Simulation summary

HgK2O2 (I4/mmm) by DFT-PBE (remark: doubtful: it includes the strain energy of another functional's geometry) => ΔHf -1.08 eV per atom
Al2InSb3 (I-4m2) by r2SCAN+D4 (remark: doubtful: it includes the strain energy of another functional's geometry) => ΔHf -0.21 eV per atom